Simulation summary

According to r²SCAN, an O atom (neighbours Ga at 1.87 Å (which has 4 O), Ga at 1.87 Å (4 O), In at 2.13 Å (4 O); 2.81 Å from the defect) at an O vacancy holding one H (charge +1; as H on metal; the missing O was bonded to 3 In and 1 Ga; nearest metals In at 2.2 Å, Ga at 2.3 Å, In at 2.3 Å, In at 2.7 Å and Ga at 3.6 Å) in amorphous InGaZnO4 (remark: such values missed their lab check; a learned potential made the glass) has a C_Q (e²qQ/h) of ¹⁷O of 6.89 MHz and an electric field gradient asymmetry parameter of 0.26.